Simulation summary

crystal & symmetry & theory & result \\
\hline
NaCrP$_{2}$S$_{6}$ & P2$_{1}$/c & DFT-r2SCAN & abs(C$_{Q}$) for Cr 5.36 MHz; highest nuclear quadrupole resonance frequency of chromium 3.01 MHz \\
Na$_{2}$SrZn$_{2}$S$_{4}$ & C2/m & DFT-r2SCAN & abs(C$_{Q}$) for Sr 42.7 MHz; highest nuclear quadrupole resonance frequency of strontium 6.96 MHz; principal component of the electric field gradient at the zinc site -5.26 ×10²¹ V/m²; Zn-site field-gradient asymmetry parameter 0.03; abs(C$_{Q}$) for Zn 15.5 MHz; highest nuclear quadrupole resonance frequency of zinc 4.66 MHz \\
Mg$_{2}$PdPt$_{6}$ & P4$_{2}$/mnm & DFT-r2SCAN & abs(C$_{Q}$) for Pd 86.1 MHz; highest nuclear quadrupole resonance frequency of palladium 23.2 MHz \\
SrMnGe & P4/nmm & r2SCAN+rVV10 & abs(C$_{Q}$) for Mn 10.3 MHz; highest nuclear quadrupole resonance frequency of manganese 3.10 MHz; principal component of the electric field gradient at the germanium site 2.65 ×10²¹ V/m²; Ge-site field-gradient asymmetry parameter 0.00; abs(C$_{Q}$) for Ge 12.6 MHz; highest nuclear quadrupole resonance frequency of germanium 2.09 MHz \\
CaCuZn$_{11}$ & C2/m & DFT-r2SCAN & abs(C$_{Q}$) for Cu 2.34 MHz; highest nuclear quadrupole resonance frequency of copper 1.22 MHz \\
V$_{2}$AuGa & P4/mmm & DFT-r2SCAN & abs(C$_{Q}$) for Ga 25.7 MHz; highest nuclear quadrupole resonance frequency of gallium 12.9 MHz \\
NiMn$_{2}$Te$_{4}$ & C2/m & DFT-r2SCAN & abs(C$_{Q}$) for Mn 2.73 MHz; highest nuclear quadrupole resonance frequency of manganese 0.795 MHz \\
MnPt$_{4}$CuGa$_{2}$ & P4/mmm & DFT-r2SCAN & abs(C$_{Q}$) for Cu 4.47 MHz; highest nuclear quadrupole resonance frequency of copper 2.24 MHz \\